Calculated properties

## tetragonal BaCrSb₂ (space group #139), -0.75% strain applied along the [001] axis
GGA-PBEsol results
mean transverse strain: 0.271 %

## trigonal Al₃NAs₂ (space group #156)
PET-OMAD-S+D3(BJ) (machine-learned potential) results
volume: 17.8 Å³ per atom